Relaxed structures from a DFT study of N on Se's site beside N on Se's site across the layer in free-standing monolayer 2H-MoSe2

They can include metastable forms and reference structures, such as a clean host or a free molecule. Learned potentials proposed many of the starting structures, and made any amorphous part.

A slab (Mo36N2Se70, charge -1, net moment 1 μB), relaxed in r2SCAN+rVV10:
108
Lattice="19.822 0 0 -9.911 17.1663 0 0 0 19" pbc="T T F"
Se 3.29 1.918 7.826
Se 6.609 1.904 7.84
Se 9.911 1.902 7.846
Se 13.212 1.903 7.838
Se 16.532 1.917 7.823
Se -1.643 4.723 7.83
Se 1.645 4.724 7.831
Se 8.26 4.766 7.846
Se 11.562 4.766 7.846
Se -3.299 7.612 7.848
Se 3.3 7.612 7.848
Se 6.606 7.63 7.846
Se 9.911 7.632 7.848
Se 13.216 7.63 7.845
Se -4.956 10.491 7.849
Se -1.652 10.483 7.846
Se 1.651 10.483 7.846
Se 4.956 10.491 7.849
Se 8.26 10.498 7.845
Se 11.563 10.498 7.845
Se 0 13.348 7.847
Se -6.614 13.366 7.844
Se -3.308 13.353 7.846
Se 3.308 13.353 7.845
Se 6.614 13.365 7.843
Se -1.655 16.21 7.846
Se 1.655 16.21 7.845
Se 8.288 16.249 7.822
Se -8.288 16.25 7.823
Se 4.959 4.76 7.852
Se 14.864 4.76 7.851
Se 0 7.599 7.854
Se 9.911 13.367 7.854
Se -4.974 16.224 7.854
Se 4.973 16.224 7.853
N -0.001 1.923 8.762
Mo -0.001 0.01 9.5
Mo 3.268 0.02 9.501
Mo 6.606 0.005 9.502
Mo 13.216 0.005 9.5
Mo 16.553 0.02 9.5
Mo 1.675 2.841 9.501
Mo 4.966 2.848 9.502
Mo 14.856 2.847 9.5
Mo 18.145 2.839 9.5
Mo 8.258 2.855 9.501
Mo 11.564 2.855 9.501
Mo 0 5.678 9.501
Mo 3.3 5.702 9.502
Mo 6.61 5.722 9.502
Mo 9.911 5.722 9.501
Mo 13.212 5.722 9.501
Mo 16.523 5.7 9.501
Mo -4.952 8.578 9.501
Mo -1.649 8.573 9.501
Mo 1.65 8.573 9.501
Mo 4.953 8.578 9.501
Mo 8.258 8.589 9.501
Mo 11.565 8.588 9.501
Mo -3.302 11.445 9.501
Mo 0 11.439 9.501
Mo 3.302 11.445 9.501
Mo -6.611 11.455 9.501
Mo 6.611 11.455 9.501
Mo 9.911 11.45 9.501
Mo -8.258 14.336 9.501
Mo -4.962 14.31 9.501
Mo -1.654 14.303 9.501
Mo 1.654 14.303 9.501
Mo 4.961 14.309 9.5
Mo 8.257 14.335 9.5
Mo 0 17.161 9.501
N -0.001 1.923 10.238
Se 14.864 4.759 11.15
Se 0 7.599 11.149
Se 9.91 13.367 11.147
Se -4.974 16.224 11.148
Se 4.974 16.224 11.147
Se 3.289 1.917 11.177
Se 6.61 1.904 11.164
Se 9.911 1.902 11.156
Se 13.213 1.903 11.162
Se 16.532 1.917 11.176
Se -1.644 4.722 11.171
Se 1.645 4.724 11.172
Se 4.959 4.76 11.152
Se 8.261 4.766 11.157
Se 11.563 4.766 11.156
Se -3.299 7.611 11.154
Se 3.3 7.613 11.155
Se 6.606 7.631 11.157
Se 9.911 7.632 11.155
Se 13.216 7.63 11.156
Se -4.956 10.491 11.153
Se -1.652 10.483 11.156
Se 1.652 10.483 11.156
Se 4.956 10.491 11.153
Se 8.26 10.498 11.157
Se 11.563 10.498 11.157
Se 0 13.348 11.156
Se -6.615 13.366 11.158
Se -3.308 13.353 11.157
Se 3.308 13.354 11.156
Se 6.614 13.366 11.158
Se -1.655 16.21 11.157
Se 1.655 16.21 11.156
Se 8.287 16.249 11.177
Se -8.288 16.25 11.178

A slab (Mo36N2Se70, charge -1, net moment 1 μB), relaxed in HSE06:
108
Lattice="19.6876 0 0 -9.8438 17.05 0 0 0 19" pbc="T T F"
Se 16.482 1.904 7.85
Se 4.945 16.115 7.85
Se 8.25 16.163 7.85
Se 3.205 1.904 7.851
Se 6.535 1.897 7.854
Se 9.844 1.895 7.855
Se 13.152 1.897 7.853
Se -1.611 4.665 7.85
Se 1.611 4.665 7.851
Se 4.908 4.727 7.851
Se 8.198 4.732 7.853
Se 11.49 4.732 7.852
Se 14.78 4.728 7.85
Se -3.27 7.552 7.854
Se 0 7.551 7.851
Se 3.27 7.552 7.854
Se 6.557 7.574 7.853
Se 9.844 7.577 7.853
Se 13.131 7.575 7.852
Se -4.923 10.418 7.855
Se -1.641 10.41 7.854
Se 1.641 10.41 7.854
Se 4.923 10.418 7.855
Se 8.203 10.425 7.852
Se 11.485 10.425 7.852
Se -6.579 13.283 7.854
Se -3.289 13.265 7.854
Se 0 13.261 7.853
Se 3.289 13.265 7.854
Se 6.579 13.283 7.853
Se 9.844 13.277 7.85
Se -4.944 16.116 7.851
Se -1.648 16.107 7.854
Se 1.648 16.107 7.854
Se -8.25 16.163 7.85
N 0 1.894 8.422
Mo 3.256 0.014 9.5
Mo 6.546 0.003 9.501
Mo 9.844 0.001 9.5
Mo 13.141 0.003 9.5
Mo 16.432 0.014 9.499
Mo 0 0.181 9.5
Mo -1.484 2.751 9.5
Mo 1.484 2.751 9.5
Mo 4.887 2.845 9.501
Mo 8.191 2.838 9.501
Mo 11.496 2.838 9.5
Mo 14.8 2.845 9.5
Mo 0 5.653 9.5
Mo 3.267 5.651 9.501
Mo 6.555 5.678 9.501
Mo 9.844 5.68 9.5
Mo 13.133 5.678 9.5
Mo 16.421 5.651 9.5
Mo -4.914 8.516 9.5
Mo -1.635 8.509 9.501
Mo 1.635 8.509 9.501
Mo 4.914 8.516 9.501
Mo 8.2 8.526 9.5
Mo 11.487 8.526 9.5
Mo -6.566 11.378 9.5
Mo -3.282 11.366 9.501
Mo 0 11.363 9.501
Mo 3.282 11.366 9.5
Mo 6.566 11.378 9.5
Mo 9.844 11.375 9.5
Mo -4.933 14.22 9.5
Mo -1.644 14.21 9.501
Mo 1.644 14.21 9.5
Mo 4.933 14.221 9.5
Mo 8.224 14.236 9.5
Mo 11.464 14.236 9.5
N 0 1.894 10.578
Se 6.535 1.897 11.147
Se 9.844 1.895 11.146
Se 13.153 1.897 11.146
Se 16.482 1.904 11.149
Se -1.612 4.664 11.15
Se 8.198 4.732 11.148
Se 11.49 4.732 11.148
Se 14.78 4.727 11.149
Se -3.27 7.552 11.147
Se 3.27 7.552 11.147
Se 6.557 7.575 11.148
Se 9.844 7.577 11.147
Se 13.131 7.574 11.148
Se -4.923 10.418 11.146
Se -1.641 10.41 11.147
Se 1.641 10.41 11.147
Se 4.923 10.419 11.146
Se 8.203 10.426 11.148
Se 11.485 10.425 11.148
Se -6.579 13.283 11.147
Se -3.289 13.265 11.147
Se 0 13.261 11.148
Se 3.289 13.265 11.146
Se 6.579 13.283 11.146
Se 9.844 13.277 11.149
Se -1.648 16.107 11.147
Se 1.649 16.107 11.147
Se 4.945 16.116 11.149
Se -8.25 16.163 11.15
Se 8.25 16.163 11.149
Se 3.205 1.904 11.15
Se 1.611 4.664 11.15
Se 4.908 4.727 11.15
Se 0 7.551 11.15
Se -4.945 16.115 11.15

A slab (Mo36N2Se70, charge -1, net moment 1 μB), relaxed in HSE06:
108
Lattice="19.6876 0 0 -9.8438 17.05 0 0 0 19" pbc="T T F"
Se 4.897 4.721 7.849
Se 14.791 4.721 7.849
Se 0 7.568 7.846
Se 9.844 13.29 7.85
Se -4.93 16.108 7.846
Se 4.931 16.108 7.846
Se 3.2 1.89 7.861
Se 6.536 1.893 7.856
Se 9.844 1.895 7.853
Se 13.152 1.894 7.856
Se 16.488 1.889 7.861
Se -1.595 4.667 7.861
Se 1.596 4.668 7.862
Se 8.195 4.732 7.853
Se 11.493 4.732 7.853
Se -3.267 7.554 7.856
Se 3.267 7.555 7.856
Se 6.555 7.572 7.853
Se 9.844 7.578 7.852
Se 13.132 7.572 7.853
Se -4.923 10.418 7.853
Se -1.64 10.416 7.852
Se 1.641 10.416 7.852
Se 4.923 10.419 7.853
Se 8.204 10.428 7.853
Se 11.484 10.428 7.853
Se -6.575 13.284 7.856
Se -3.284 13.263 7.852
Se 0 13.261 7.851
Se 3.284 13.263 7.852
Se 6.575 13.284 7.856
Se -1.644 16.104 7.852
Se 1.644 16.104 7.852
Se -8.239 16.175 7.861
Se 8.239 16.175 7.862
N 0.001 1.894 8.314
Mo 3.276 0.003 9.5
Mo 9.844 0.001 9.5
Mo 16.411 0.003 9.5
Mo 0.001 0.272 9.5
Mo -1.406 2.706 9.5
Mo 1.406 2.705 9.5
Mo 4.883 2.839 9.5
Mo 8.193 2.838 9.5
Mo 11.495 2.838 9.5
Mo 14.805 2.84 9.5
Mo -3.26 5.65 9.5
Mo 0 5.677 9.5
Mo 3.26 5.651 9.5
Mo 6.547 5.674 9.5
Mo 9.844 5.681 9.5
Mo 13.141 5.674 9.5
Mo -4.914 8.518 9.5
Mo -1.632 8.517 9.5
Mo 1.633 8.518 9.5
Mo 4.914 8.518 9.5
Mo 8.201 8.526 9.5
Mo 11.487 8.526 9.5
Mo -6.564 11.377 9.5
Mo -3.282 11.366 9.5
Mo 0 11.366 9.5
Mo 3.282 11.366 9.5
Mo 6.565 11.377 9.5
Mo 9.844 11.385 9.5
Mo -8.22 14.243 9.5
Mo -4.924 14.219 9.5
Mo -1.641 14.208 9.5
Mo 1.641 14.208 9.5
Mo 4.924 14.219 9.5
Mo 8.22 14.243 9.5
Mo -3.291 17.046 9.5
Mo 3.292 17.046 9.5
N 0 1.894 10.685
Se 3.201 1.889 11.139
Se 6.536 1.893 11.144
Se 9.844 1.895 11.147
Se 13.152 1.894 11.144
Se 16.488 1.889 11.139
Se -1.596 4.668 11.139
Se 1.596 4.668 11.139
Se 8.195 4.732 11.147
Se 11.493 4.732 11.147
Se -3.267 7.555 11.144
Se 3.267 7.555 11.144
Se 6.555 7.572 11.147
Se 9.844 7.578 11.147
Se 13.132 7.573 11.147
Se -4.923 10.418 11.147
Se -1.64 10.416 11.148
Se 1.641 10.416 11.148
Se 4.923 10.419 11.147
Se 8.204 10.428 11.147
Se 11.484 10.428 11.147
Se -6.574 13.284 11.144
Se -3.284 13.263 11.148
Se 0 13.261 11.149
Se 3.284 13.263 11.148
Se 6.575 13.284 11.144
Se -1.644 16.104 11.148
Se 1.644 16.104 11.148
Se -8.239 16.175 11.139
Se 8.239 16.175 11.138
Se 4.897 4.721 11.151
Se 14.791 4.722 11.151
Se 0 7.568 11.154
Se 9.844 13.29 11.15
Se -4.93 16.108 11.154
Se 4.93 16.108 11.154

A slab (Mo36N2Se70, charge -2), relaxed in r2SCAN+rVV10:
108
Lattice="19.822 0 0 -9.911 17.1663 0 0 0 19" pbc="T T F"
Se 3.209 1.913 7.846
Se 6.575 1.907 7.847
Se 9.912 1.906 7.848
Se -1.611 4.682 7.849
Se 1.61 4.683 7.846
Se 4.933 4.754 7.84
Se 8.252 4.762 7.847
Se 11.572 4.762 7.849
Se 14.89 4.754 7.844
Se -3.288 7.599 7.849
Se 0 7.602 7.843
Se 3.288 7.6 7.846
Se 6.599 7.625 7.846
Se 9.912 7.629 7.848
Se 13.224 7.624 7.848
Se -4.955 10.49 7.848
Se -1.651 10.482 7.846
Se 1.651 10.482 7.846
Se 4.955 10.491 7.847
Se 8.259 10.5 7.848
Se 11.564 10.5 7.848
Se -6.625 13.379 7.848
Se -3.31 13.356 7.846
Se 0.001 13.351 7.845
Se 3.311 13.356 7.848
Se 6.625 13.38 7.849
Se 9.911 13.377 7.843
Se -4.979 16.225 7.842
Se -1.658 16.215 7.846
Se 1.66 16.215 7.848
Se 4.98 16.226 7.846
Se -8.315 16.291 7.849
Se 13.249 1.908 7.85
Se 16.613 1.913 7.851
Se 8.313 16.291 7.851
N -0.003 1.908 8.296
Mo 3.28 0.013 9.499
Mo 6.591 -0.001 9.499
Mo 13.231 -0.001 9.502
Mo 16.542 0.013 9.503
Mo 0 0.275 9.502
Mo -1.417 2.725 9.502
Mo 1.414 2.724 9.498
Mo 4.914 2.864 9.498
Mo 8.247 2.853 9.5
Mo 11.576 2.853 9.502
Mo 14.909 2.863 9.503
Mo 0 5.694 9.499
Mo 3.286 5.684 9.498
Mo 6.594 5.713 9.499
Mo 9.911 5.717 9.501
Mo 13.229 5.713 9.502
Mo 16.537 5.684 9.501
Mo -4.943 8.574 9.501
Mo -1.643 8.569 9.5
Mo 1.644 8.568 9.499
Mo 4.943 8.575 9.499
Mo 8.256 8.584 9.5
Mo 11.567 8.584 9.501
Mo -3.302 11.444 9.5
Mo 0 11.442 9.5
Mo 3.303 11.444 9.5
Mo -6.607 11.458 9.501
Mo 6.608 11.458 9.501
Mo 9.911 11.46 9.501
Mo -4.963 14.319 9.5
Mo -1.653 14.305 9.5
Mo 1.654 14.306 9.501
Mo 4.964 14.319 9.502
Mo 8.284 14.339 9.502
Mo 11.539 14.339 9.501
Mo 0 17.165 9.501
N 0 1.91 10.705
Se 3.209 1.915 11.15
Se 1.611 4.682 11.15
Se 6.574 1.908 11.151
Se 9.91 1.906 11.153
Se 13.248 1.908 11.155
Se 16.613 1.914 11.155
Se -1.609 4.683 11.153
Se 4.932 4.754 11.156
Se 8.25 4.762 11.153
Se 11.571 4.762 11.155
Se 14.89 4.755 11.16
Se -3.287 7.6 11.153
Se 0.001 7.602 11.156
Se 3.288 7.599 11.151
Se 6.598 7.624 11.152
Se 9.911 7.629 11.154
Se 13.224 7.625 11.155
Se -4.954 10.49 11.153
Se -1.65 10.482 11.154
Se 1.651 10.481 11.153
Se 4.955 10.49 11.153
Se 8.258 10.499 11.154
Se 11.564 10.5 11.154
Se -6.624 13.38 11.153
Se -3.31 13.356 11.153
Se 0 13.351 11.155
Se 3.31 13.355 11.154
Se 6.625 13.379 11.154
Se 9.912 13.377 11.16
Se -4.979 16.226 11.156
Se -1.66 16.215 11.153
Se 1.659 16.215 11.155
Se 4.979 16.225 11.16
Se -8.312 16.291 11.152
Se 8.314 16.29 11.154

A slab (Mo36N2Se70, charge -2), relaxed in HSE06:
108
Lattice="19.6876 0 0 -9.8438 17.05 0 0 0 19" pbc="T T F"
Se 4.902 4.723 7.85
Se 14.787 4.724 7.847
Se 9.845 13.284 7.848
Se 4.945 16.115 7.848
Se 3.189 1.901 7.857
Se 6.529 1.896 7.857
Se 9.844 1.894 7.854
Se 13.159 1.896 7.854
Se 16.5 1.9 7.855
Se -1.599 4.652 7.856
Se 1.6 4.652 7.856
Se 8.196 4.73 7.854
Se 11.492 4.73 7.853
Se -3.265 7.548 7.856
Se 3.267 7.547 7.857
Se 0.001 7.551 7.85
Se 6.554 7.573 7.855
Se 9.844 7.577 7.854
Se 13.134 7.573 7.853
Se -4.921 10.419 7.855
Se -1.64 10.411 7.854
Se 1.64 10.41 7.855
Se 4.922 10.418 7.855
Se 8.203 10.428 7.854
Se 11.486 10.428 7.854
Se -6.58 13.289 7.856
Se -3.288 13.265 7.855
Se 0 13.26 7.853
Se 3.288 13.265 7.854
Se 6.581 13.288 7.855
Se -4.944 16.115 7.851
Se -1.648 16.106 7.854
Se 1.648 16.105 7.853
Se -8.255 16.18 7.857
Se 8.256 16.18 7.855
N -0.001 1.895 8.305
Mo 3.261 0.011 9.501
Mo 6.547 -0.001 9.501
Mo 9.844 -0.001 9.5
Mo 13.142 -0.001 9.499
Mo 16.427 0.011 9.499
Mo 0 0.271 9.5
Mo -1.407 2.707 9.5
Mo 1.405 2.706 9.5
Mo 4.882 2.848 9.501
Mo 8.191 2.835 9.5
Mo 11.497 2.835 9.499
Mo 14.806 2.848 9.498
Mo 3.268 5.644 9.501
Mo 16.421 5.644 9.499
Mo 0 5.66 9.5
Mo 6.551 5.676 9.501
Mo 9.844 5.679 9.5
Mo 13.138 5.675 9.499
Mo -4.91 8.516 9.5
Mo -1.632 8.511 9.5
Mo 1.633 8.51 9.501
Mo 4.911 8.517 9.501
Mo 8.201 8.526 9.5
Mo 11.488 8.526 9.499
Mo -6.563 11.379 9.5
Mo -3.281 11.366 9.5
Mo 0 11.364 9.501
Mo 3.282 11.366 9.5
Mo 6.564 11.379 9.5
Mo 9.844 11.38 9.499
Mo -4.929 14.222 9.501
Mo -1.642 14.209 9.501
Mo 1.643 14.209 9.5
Mo 4.93 14.222 9.499
Mo 8.23 14.238 9.499
Mo 11.458 14.238 9.5
N -0.001 1.895 10.694
Se 3.187 1.901 11.144
Se 6.53 1.896 11.145
Se 9.845 1.894 11.145
Se 13.159 1.896 11.143
Se 16.499 1.9 11.143
Se -1.599 4.651 11.144
Se 1.599 4.651 11.144
Se 8.197 4.73 11.146
Se 11.493 4.73 11.145
Se -3.266 7.547 11.144
Se 3.267 7.547 11.145
Se 6.555 7.574 11.146
Se 9.845 7.577 11.146
Se 13.134 7.573 11.145
Se -4.922 10.419 11.145
Se -1.64 10.411 11.147
Se 1.641 10.411 11.146
Se 4.923 10.419 11.145
Se 8.203 10.428 11.145
Se 11.486 10.428 11.145
Se -6.581 13.288 11.144
Se -3.288 13.265 11.147
Se 0.001 13.261 11.148
Se 3.289 13.265 11.145
Se 6.581 13.289 11.143
Se -1.647 16.106 11.146
Se 1.649 16.106 11.145
Se 4.945 16.115 11.149
Se -8.255 16.18 11.144
Se 8.255 16.179 11.143
Se 4.902 4.724 11.153
Se 14.787 4.723 11.15
Se 0 7.551 11.151
Se 9.844 13.284 11.151
Se -4.944 16.115 11.151

A slab (Mo36N2Se70, charge +1, net moment 1 μB), relaxed in HSE06:
108
Lattice="19.6876 0 0 -9.8438 17.05 0 0 0 19" pbc="T T F"
Se 3.242 1.912 7.828
Se 6.551 1.897 7.848
Se 13.139 1.901 7.846
Se 16.449 1.91 7.827
Se -1.635 4.699 7.829
Se 1.636 4.693 7.828
Se 8.202 4.736 7.848
Se 11.486 4.733 7.849
Se -3.276 7.565 7.846
Se 3.278 7.566 7.848
Se 6.562 7.576 7.848
Se 9.841 7.576 7.849
Se 13.126 7.579 7.849
Se 8.202 10.423 7.849
Se 11.487 10.419 7.849
Se -6.57 13.272 7.846
Se 6.575 13.269 7.847
Se -8.232 16.126 7.829
Se 8.238 16.131 7.827
Se 9.842 1.894 7.851
Se 4.916 4.733 7.857
Se 14.768 4.734 7.856
Se -0.001 7.546 7.858
Se -4.924 10.418 7.851
Se -1.64 10.414 7.852
Se 1.643 10.41 7.851
Se 4.92 10.418 7.851
Se -3.286 13.264 7.852
Se -0.002 13.26 7.851
Se 3.289 13.267 7.851
Se 9.843 13.264 7.856
Se -4.95 16.118 7.858
Se -1.647 16.109 7.851
Se 1.65 16.106 7.851
Se 4.948 16.118 7.859
N -0.005 1.892 8.764
Mo 0.004 0.001 9.5
Mo 3.235 0.03 9.5
Mo 6.55 0.008 9.5
Mo 9.846 0 9.5
Mo 13.137 0.014 9.5
Mo 16.455 0.028 9.5
Mo -1.638 2.844 9.5
Mo 1.635 2.838 9.5
Mo 4.903 2.832 9.5
Mo 8.197 2.843 9.5
Mo 11.489 2.838 9.5
Mo 14.789 2.831 9.5
Mo 0.003 5.628 9.5
Mo -3.268 5.672 9.5
Mo 3.264 5.672 9.5
Mo 6.562 5.683 9.5
Mo 9.846 5.681 9.5
Mo 13.124 5.686 9.5
Mo -4.915 8.518 9.5
Mo -1.643 8.513 9.501
Mo 1.641 8.51 9.501
Mo 4.921 8.519 9.5
Mo 8.202 8.528 9.5
Mo 11.482 8.523 9.5
Mo -6.565 11.376 9.5
Mo -3.285 11.364 9.501
Mo 0.004 11.361 9.501
Mo 3.283 11.369 9.5
Mo 6.562 11.372 9.5
Mo 9.846 11.364 9.5
Mo -8.207 14.225 9.5
Mo -4.933 14.212 9.5
Mo -1.643 14.214 9.501
Mo 1.642 14.209 9.5
Mo 4.94 14.211 9.5
Mo 8.205 14.234 9.5
N -0.005 1.892 10.237
Se 9.842 1.894 11.15
Se 4.916 4.733 11.144
Se 14.768 4.733 11.144
Se -0.001 7.545 11.143
Se -1.64 10.414 11.149
Se -3.286 13.264 11.149
Se -0.002 13.26 11.15
Se 3.289 13.267 11.149
Se 9.843 13.264 11.144
Se -4.95 16.118 11.143
Se -1.647 16.109 11.15
Se 1.65 16.106 11.149
Se 4.949 16.118 11.141
Se 3.242 1.912 11.172
Se 6.551 1.897 11.153
Se 13.139 1.901 11.154
Se 16.449 1.91 11.173
Se -1.635 4.699 11.172
Se 1.636 4.693 11.172
Se 8.202 4.736 11.152
Se 11.487 4.733 11.152
Se -3.276 7.565 11.154
Se 3.278 7.566 11.153
Se 6.562 7.576 11.152
Se 9.841 7.576 11.151
Se 13.126 7.579 11.152
Se -4.924 10.418 11.15
Se 1.643 10.41 11.15
Se 4.921 10.418 11.15
Se 8.202 10.423 11.152
Se 11.486 10.419 11.152
Se -6.571 13.272 11.154
Se 6.575 13.27 11.154
Se -8.232 16.126 11.172
Se 8.238 16.131 11.173

A slab (Mo36N2Se70, net moment 2 μB), relaxed in HSE06:
108
Lattice="19.6876 0 0 -9.8438 17.05 0 0 0 19" pbc="T T F"
Se 0 7.565 7.847
Se -4.932 16.109 7.847
Se 4.932 16.109 7.847
Se 3.217 1.894 7.855
Se 6.542 1.894 7.854
Se 9.844 1.897 7.853
Se 13.146 1.895 7.854
Se 16.472 1.894 7.855
Se -1.608 4.679 7.855
Se 1.608 4.68 7.855
Se 4.904 4.725 7.851
Se 8.198 4.734 7.851
Se 11.49 4.734 7.851
Se 14.784 4.725 7.851
Se -3.271 7.559 7.854
Se 3.271 7.56 7.853
Se 6.558 7.574 7.851
Se 9.844 7.578 7.852
Se 13.13 7.574 7.851
Se -4.924 10.418 7.853
Se -1.641 10.415 7.852
Se 1.641 10.415 7.852
Se 4.924 10.418 7.853
Se 8.204 10.425 7.851
Se 11.483 10.425 7.851
Se -6.573 13.279 7.854
Se -3.285 13.263 7.852
Se 0 13.261 7.851
Se 3.286 13.263 7.852
Se 6.573 13.279 7.854
Se 9.844 13.282 7.851
Se -1.644 16.105 7.852
Se 1.645 16.105 7.852
Se -8.236 16.159 7.855
Se 8.236 16.159 7.856
N 0 1.894 8.423
Mo 3.269 0.007 9.5
Mo 6.551 0 9.5
Mo 9.844 0.002 9.5
Mo 13.136 0 9.5
Mo 16.418 0.007 9.5
Mo 0 0.184 9.5
Mo -1.482 2.75 9.5
Mo 1.482 2.749 9.5
Mo 4.889 2.836 9.5
Mo 8.194 2.841 9.5
Mo 11.494 2.841 9.5
Mo 14.8 2.837 9.5
Mo -3.26 5.656 9.5
Mo 0 5.669 9.5
Mo 3.26 5.657 9.5
Mo 6.552 5.677 9.5
Mo 9.844 5.681 9.5
Mo 13.136 5.677 9.5
Mo -4.916 8.517 9.5
Mo -1.635 8.515 9.5
Mo 1.636 8.515 9.5
Mo 4.917 8.517 9.5
Mo 8.201 8.526 9.5
Mo 11.486 8.526 9.5
Mo -6.567 11.375 9.5
Mo -3.283 11.365 9.5
Mo 0 11.364 9.5
Mo 3.283 11.365 9.5
Mo 6.567 11.375 9.5
Mo 9.844 11.379 9.5
Mo -8.215 14.239 9.5
Mo -4.928 14.218 9.5
Mo -1.642 14.209 9.5
Mo 1.642 14.209 9.5
Mo 4.928 14.218 9.5
Mo 8.215 14.239 9.5
N 0 1.895 10.577
Se 3.216 1.894 11.144
Se 6.542 1.895 11.146
Se 9.844 1.897 11.147
Se 13.146 1.895 11.146
Se 16.472 1.895 11.145
Se -1.608 4.679 11.145
Se 1.608 4.68 11.144
Se 4.904 4.725 11.149
Se 8.197 4.734 11.149
Se 11.49 4.734 11.149
Se 14.784 4.726 11.149
Se -3.271 7.559 11.146
Se 3.271 7.559 11.146
Se 6.558 7.574 11.149
Se 9.844 7.578 11.148
Se 13.13 7.574 11.149
Se -4.924 10.418 11.147
Se -1.641 10.415 11.148
Se 1.641 10.414 11.148
Se 4.924 10.418 11.147
Se 8.204 10.425 11.149
Se 11.483 10.425 11.149
Se -6.573 13.279 11.146
Se -3.285 13.263 11.148
Se 0 13.261 11.149
Se 3.286 13.263 11.148
Se 6.573 13.278 11.147
Se 9.844 13.282 11.149
Se -1.644 16.105 11.148
Se 1.644 16.105 11.148
Se -8.235 16.159 11.145
Se 8.236 16.159 11.145
Se 0 7.565 11.153
Se -4.932 16.109 11.153
Se 4.932 16.109 11.153

A slab (Mo36N2Se70, charge -1, net moment 1 μB), relaxed in HSE06:
108
Lattice="19.6876 0 0 -9.8438 17.05 0 0 0 19" pbc="T T F"
Se 3.227 1.898 7.834
Se 16.446 1.906 7.839
Se -1.649 4.744 7.821
Se 1.617 4.687 7.835
Se -3.28 7.592 7.843
Se 3.272 7.562 7.85
Se -6.55 13.254 7.843
Se -8.201 16.091 7.822
Se 8.234 16.131 7.839
Se 6.544 1.894 7.85
Se 9.843 1.896 7.855
Se 13.144 1.901 7.854
Se 4.906 4.727 7.86
Se 8.196 4.732 7.851
Se 11.484 4.735 7.851
Se 14.772 4.747 7.858
Se 0 7.562 7.859
Se 6.556 7.573 7.851
Se 9.841 7.576 7.854
Se 13.127 7.581 7.852
Se -4.915 10.423 7.851
Se -1.635 10.421 7.851
Se 1.643 10.416 7.851
Se 4.923 10.417 7.855
Se 8.202 10.419 7.851
Se 11.488 10.419 7.852
Se -3.277 13.265 7.851
Se 0.005 13.264 7.852
Se 3.288 13.264 7.852
Se 6.578 13.273 7.854
Se 9.856 13.261 7.858
Se -4.936 16.111 7.86
Se -1.642 16.106 7.851
Se 1.647 16.107 7.852
Se 4.939 16.112 7.854
N -0.044 1.869 8.779
Mo 3.252 0.013 9.5
Mo 6.559 0.003 9.5
Mo 9.844 0 9.5
Mo 13.133 0.003 9.5
Mo 16.422 0.009 9.5
Mo 1.604 2.82 9.5
Mo 4.893 2.825 9.5
Mo 8.191 2.84 9.5
Mo 11.49 2.843 9.5
Mo -1.643 2.909 9.5
Mo 14.786 2.852 9.5
Mo -3.278 5.714 9.5
Mo -0.004 5.652 9.5
Mo 3.253 5.667 9.5
Mo 6.556 5.679 9.5
Mo 9.84 5.679 9.5
Mo 13.123 5.688 9.5
Mo -4.917 8.531 9.5
Mo -1.644 8.526 9.5
Mo 1.642 8.52 9.5
Mo 4.914 8.515 9.5
Mo 8.197 8.523 9.5
Mo 11.485 8.525 9.5
Mo -6.555 11.367 9.5
Mo -3.274 11.37 9.5
Mo 0.005 11.367 9.5
Mo 3.281 11.367 9.5
Mo 6.566 11.37 9.5
Mo 9.847 11.362 9.5
Mo -8.175 14.196 9.5
Mo -4.922 14.204 9.5
Mo -1.638 14.212 9.5
Mo 1.646 14.211 9.5
Mo 4.929 14.214 9.5
Mo 8.222 14.219 9.5
Mo -9.787 17.014 9.5
N -0.044 1.869 10.221
Se 6.544 1.894 11.15
Se 9.843 1.896 11.145
Se 13.144 1.901 11.146
Se 4.906 4.727 11.14
Se 8.196 4.732 11.149
Se 11.484 4.735 11.149
Se 14.772 4.747 11.142
Se 0 7.562 11.141
Se 6.556 7.573 11.149
Se 9.841 7.576 11.147
Se 13.127 7.581 11.149
Se -4.915 10.423 11.149
Se -1.635 10.421 11.149
Se 1.643 10.416 11.149
Se 4.923 10.417 11.145
Se 8.202 10.419 11.149
Se 11.488 10.419 11.149
Se -3.277 13.265 11.149
Se 0.005 13.264 11.148
Se 3.289 13.264 11.148
Se 6.578 13.273 11.146
Se 9.856 13.261 11.142
Se -4.936 16.111 11.141
Se -1.642 16.106 11.149
Se 1.647 16.107 11.148
Se 4.939 16.112 11.146
Se 3.227 1.898 11.166
Se 16.446 1.906 11.161
Se -1.649 4.744 11.179
Se 1.617 4.687 11.165
Se -3.28 7.592 11.157
Se 3.272 7.562 11.15
Se -6.55 13.254 11.157
Se -8.201 16.091 11.178
Se 8.234 16.131 11.161
